Simulation summary

DFT-r2SCAN gives Rh3Nb2Ta (P4/mmm, tetragonal) an ε′(633 nm) of 4.3 and an imaginary relative permittivity (2nk) at 633 nm of 34.
DFT-r2SCAN gives Zn2RhLa (Pmmn, orthorhombic) an ε′(633 nm) of -2.8 and an imaginary relative permittivity (2nk) at 633 nm of 20.
DFT-r2SCAN gives ZnGa3Al4 (Pmna) an ε′(633 nm) of -60 and an imaginary relative permittivity (2nk) at 633 nm of 23.
DFT-r2SCAN gives L12 PtNi3 (Pm-3m, cubic) an ε′(633 nm) of -14 and an imaginary relative permittivity (2nk) at 633 nm of 24.
DFT-r2SCAN predicts that Mg2CuBaS4 (Cmcm, orthorhombic) has an ε′(633 nm) of 3.1 and an imaginary relative permittivity (2nk) at 633 nm of 1.7.
DFT-r2SCAN predicts that Ti3NiS6 (R-3, rhombohedral) has an ε′(633 nm) of 4.8 and an imaginary relative permittivity (2nk) at 633 nm of 9.8.
r²SCAN+rVV10 gives AgYTe2 (Amm2, orthorhombic) an ε′(633 nm) of 9.1 and an imaginary relative permittivity (2nk) at 633 nm of 7.7.
DFT-r2SCAN gives Ga2ZnTi3 (P4/mmm, tetragonal) an ε′(633 nm) of 2.4 and an imaginary relative permittivity (2nk) at 633 nm of 17.